Task: estimate the DFT-r2SCAN result for a Zn atom (bonded to 4 O; 2.40 Å from the defect) at interstitial H (charge -1; as H on metal; nearest metals Zn at 1.6 Å, Zn at 1.7 Å, Zn at 2.4 Å, Zn at 2.8 Å and Ga at 3.5 Å) in amorphous Ga-Zn oxide (Ga:Zn = 2:1) (remark: such values missed their lab check; a learned potential made the glass; usually not the lowest form at this charge; includes a lasting rearrangement of the glass).
Answer: zinc-67 quadrupolar coupling C_Q 20.6 MHz and asymmetry ηQ of the quadrupole coupling tensor 0.53

Q: What does PBEsol + Landauer transport give for the Σ3 (22-1)/(001)[1-10] asymmetric tilt grain boundary in fcc Rh (remark: the same calculation in r2SCAN missed its lab check)?
A: The areal resistance is 0.340 fΩ m², the mean electron reflection probability for incidence from the (22-1) grain is 42.4 %, the mean electron reflection probability for incidence from the (001) grain is 45.4 % and the Landauer G/A is 1.292 ×10¹⁵ S/m².